Formula, Symmetry, Case, Functional, Remark, Result
Mn2Se3, P2_1/m, -, DFT-PBEsol, -, D(E) averaged from about 0.2 eV below to about 0.2 eV above EF 0.736 states/eV per atom; spin polarization near the Fermi level -35.52 %; largest atomic spin magnetic moment 2.753 μB
Nb4CrOsB4, P4/m, -, DFT-PBEsol, -, D(E) averaged from about 0.2 eV below to about 0.2 eV above EF 0.490 states/eV per atom; arithmetic mean of the Voigt and Reuss shear moduli 181.7 GPa; polycrystalline Young's modulus (Hill) 451.7 GPa; elastic stiffness c11 534.8 GPa; elastic stiffness c12 141.2 GPa; elastic stiffness c13 217.8 GPa
Eu2O2Se, P-3m1, -, DFT-PBEsol, -, D(E) averaged from about 0.2 eV below to about 0.2 eV above EF 1.929 states/eV per atom; spin polarization near the Fermi level 98.53 %; largest atomic spin magnetic moment 6.111 μB
ZrCo2Al, Fm-3m, -, rev-vdW-DF2+SOC, -, D(E) averaged from about 0.2 eV below to about 0.2 eV above EF 0.521 states/eV per atom; largest atomic spin magnetic moment 0.547 μB; maximum absolute local orbital moment 0.017 μB
Sc3CoAg2, P4/mmm, -, TM, -, D(E) averaged from about 0.2 eV below to about 0.2 eV above EF 0.735 states/eV per atom; spin polarization near the Fermi level 6.81 %; largest atomic spin magnetic moment 0.944 μB
Nb2CSe2, R-3m, C2/m before relaxation, DFT-r2SCAN, -, D(E) averaged from about 0.2 eV below to about 0.2 eV above EF 0.215 states/eV per atom
Y2Pt2In, P4/mbm, "(001) biaxial strain, ε = -1.5%", DFT-HSE06, doubtful, D(E) averaged from about 0.2 eV below to about 0.2 eV above EF 0.432 states/eV per atom; strain energy 5.039 meV/atom
LaRuVSi2, I-4m2, -, TPSS, -, D(E) averaged from about 0.2 eV below to about 0.2 eV above EF 0.759 states/eV per atom; spin polarization near the Fermi level 67.62 %; largest atomic spin magnetic moment 0.777 μB
TiAgNiGa, F-43m, -, DFT-PBEsol, -, D(E) averaged from about 0.2 eV below to about 0.2 eV above EF 0.515 states/eV per atom; average vF 3.330 10⁵ m/s; arithmetic mean of the Voigt and Reuss shear moduli 23.53 GPa; polycrystalline Young's modulus (Hill) 67.18 GPa; elastic stiffness c11 157.3 GPa; elastic stiffness c12 152.9 GPa
TiMoTaC3, P3m1, -, HSEsol, -, D(E) averaged from about 0.2 eV below to about 0.2 eV above EF 0.265 states/eV per atom
ScPtCuTl, F-43m, -, DFT-HSE06, -, D(E) averaged from about 0.2 eV below to about 0.2 eV above EF 0.395 states/eV per atom; average vF 7.335 10⁵ m/s
Ca2RuO4, I4/mmm, -, WC, -, D(E) averaged from about 0.2 eV below to about 0.2 eV above EF 0.457 states/eV per atom